WMo3 (P4/mmm) | DFT (PBE) | Fermi-surface average of v_F: 4.681 10⁵ m/s
L12 Pd3Ti | DFT (PBEsol) | Fermi-surface average of v_F: 2.535 10⁵ m/s | G_Hill: 100.5 GPa | Young's modulus E in the Hill approximation: 259.7 GPa | elastic stiffness coefficient c11: 302.6 GPa | elastic stiffness coefficient c12: 161.4 GPa | elastic stiffness coefficient c44: 127.3 GPa
NiCu3 (Pm-3m) | DFT (PBEsol) (remark: doubtful) | Fermi-surface average of v_F: 4.351 10⁵ m/s
body-centered cubic silver | DFT (PBEsol) | Fermi-surface average of v_F: 13.72 10⁵ m/s | direction-averaged Drude plasma frequency: 9.264 eV | direction-averaged ρλ: 8.128 10⁻¹⁶ Ω m² | structural energy difference ΔE relative to the fcc phase: 41.94 meV per atom; vs expt.: Ag (Fm-3m): plasma energy = 9.2 eV (optical constants)
AgPtRuTa (F-43m, no. 216) | DFT (r2SCAN) | Fermi-surface average of v_F: 4.909 10⁵ m/s | G_Hill: 47.17 GPa | Young's modulus E in the Hill approximation: 132.8 GPa | elastic stiffness coefficient c11: 249.4 GPa | elastic stiffness coefficient c12: 233.8 GPa | elastic stiffness coefficient c44: 122.3 GPa
L12 AuCu3 (Pm-3m, no. 221) | DFT (LDA) (remark: doubtful) | Fermi-surface average of v_F: 8.381 10⁵ m/s
hexagonal close-packed magnesium, at a pressure of 1 GPa | LAK | Fermi-surface average of v_F: 10.47 10⁵ m/s
Cu3Au-type Cu3Pt | DFT (PBEsol) (remark: doubtful) | Fermi-surface average of v_F: 5.143 10⁵ m/s
AuIn2Sn (P-6m2, no. 187), at the lattice parameters of AuAg2Sn | r2SCAN+SOC (remark: doubtful) | Fermi-surface average of v_F: 10.99 10⁵ m/s
Ag3Sn (Pm-3m, no. 221) | RPBE | Fermi-surface average of v_F: 11.38 10⁵ m/s
nickel antimonide (NiSb) (P6_3/mmc, no. 194), at the lattice parameters of NiAs | DFT (PBEsol) (remark: doubtful) | Fermi-surface average of v_F: 8.838 10⁵ m/s
AsGaInN (R3m, no. 160) | LAK (remark: doubtful) | Fermi-surface average of v_F: 3.524 10⁵ m/s
D022 vanadium trialuminide, uniaxially strained by -0.8% along [110] | DFT (LDA) | Fermi-surface average of v_F: 2.122 10⁵ m/s
trinickel silicide (Ni3Si) (Pm-3m, no. 221) | revPBE | Fermi-surface average of v_F: 1.660 10⁵ m/s
hcp zinc | DFT (PBEsol) (remark: doubtful) | Fermi-surface average of v_F: 14.91 10⁵ m/s
L1₁-ordered CuPt, uniaxially strained by +4.5% along [0001], zero transverse strain | DFT (PBEsol) | Fermi-surface average of v_F: 7.713 10⁵ m/s | direction-averaged Drude plasma frequency: 7.051 eV | Drude plasma frequency for light polarized in the basal plane: 7.752 eV | Drude plasma frequency for light polarized along c: 5.383 eV | direction-averaged ρλ: 8.066 10⁻¹⁶ Ω m² | in-plane ρλ product: 6.879 10⁻¹⁶ Ω m²
Al2AuCu (P3m1, no. 156) | DFT (PBE) | Fermi-surface average of v_F: 8.513 10⁵ m/s
ReW (Pm-3m, no. 221) | revPBE (remark: doubtful) | Fermi-surface average of v_F: 5.877 10⁵ m/s
B2 cobalt aluminide (Pm-3m, no. 221), uniaxially strained by +2% along [001], zero transverse strain | optB86b-vdW (remark: doubtful) | Fermi-surface average of v_F: 2.830 10⁵ m/s
barium (Ba) (Im-3m, no. 229), at a pressure of 6 GPa | revTPSS (remark: doubtful) | Fermi-surface average of v_F: 4.512 10⁵ m/s
HfN2Zr (P-6m2, no. 187) | DFT (LDA) (remark: doubtful) | Fermi-surface average of v_F: 4.855 10⁵ m/s
TaVSi (P3m1) | DFT (r2SCAN) (remark: doubtful) | Fermi-surface average of v_F: 3.913 10⁵ m/s
TiTaAl2 (P4/mmm) | DFT (r2SCAN) (remark: doubtful) | Fermi-surface average of v_F: 4.137 10⁵ m/s
B19 IrMo (Pmma, no. 51) | DFT (PBE) | Fermi-surface average of v_F: 5.530 10⁵ m/s